First-principles data

[HSE06] Cu4 La1 Li2 P4 Y1 (space group P-3m1), SL with (m, n) = (1, 1): density of states within about 0.4 eV of the Fermi level = 0.045 states/eV per atom
[r2SCAN] Ba2 Zn1 (space group I4/mmm): density of states within about 0.4 eV of the Fermi level = 0.931 states/eV per atom
[PBEsol] Bi1 Sb1 Sc2 (space group P3m1), SL with (m, n) = (4, 4) (remark: doubtful: differences from other cells or methods may come from unequal k-meshes, smearings or other settings): density of states within about 0.4 eV of the Fermi level = 0.286 states/eV per atom
[PBEsol] NbVReMoB4 (space group Cm), 1 + 1 superlattice: density of states within about 0.4 eV of the Fermi level = 0.436 states/eV per atom
[GW (G₀W₀@PBEsol)] hcp Sn (space group P63/mmc): density of states within about 0.4 eV of the Fermi level = 0.520 states/eV per atom
[HSE06] BaCa2Mg (space group P4mm): density of states within about 0.4 eV of the Fermi level = 0.900 states/eV per atom, shear modulus (Hill average) = 7.23 GPa, Young's modulus (Hill average) = 18.85 GPa, elastic constant C11 = 22.61 GPa, elastic constant C12 = 10.75 GPa, elastic constant C13 = 14.77 GPa
[PBEsol] PbSeS (space group P4/mbm), 1 + 1 superlattice: density of states within about 0.4 eV of the Fermi level = 0.086 states/eV per atom
[HSE06] Ni4 Sc1 Zn1 (space group F-43m): density of states within about 0.4 eV of the Fermi level = 0.367 states/eV per atom
[HSE06] In1 Sn1 (space group P-3m1), SL with (m, n) = (4, 4): density of states within about 0.4 eV of the Fermi level = 0.464 states/eV per atom
[GFN1-xTB (tight binding)] S1 Se1 Ti2 (space group P-6m2), SL with (m, n) = (3, 3): density of states within about 0.4 eV of the Fermi level = 3.146 states/eV per atom
[r2SCAN] Cu2SiGeAs2S2 (space group R3m), 2 + 2 superlattice: density of states within about 0.4 eV of the Fermi level = 0.067 states/eV per atom
[WC] Al4 Ca2 Ge1 Sn1 (space group Cmmm): density of states within about 0.4 eV of the Fermi level = 0.433 states/eV per atom